DFT results

[PBEsol] OH-terminated α-cristobalite SiO₂(101) with 4.9 single Si-OH groups per nm², band of the antisymmetric C-H stretch of CH3 bonded to N (the lower in wavenumber of 2 such; 5 modes per cell) at the reacting site after the step La-O-H* + Hf(NMe2)4 → La-O-Hf(NMe2)3* + HNMe2 (earlier: LaCp3 binds at O-H and loses Cp as CpH, then H2O replaces the grafted group's Cp with OH, releasing CpH (twice)), cell area 1.6 nm² (remark: not checked against measurements; another conformer than in r2SCAN+rVV10; other bonds also changed, which the equation doesn't show; the product may have lower forms): infrared intensity (per cell, field normal to the surface) = 27 km/mol